Within MACE-MPA-0 (machine-learned potential), neutral interstitial Se in orthorhombic Pb5S3SeTe in Imm2 (30-atom cell, from the pure elements) is found to have a defect formation enthalpy ΔHf of 0.96 eV.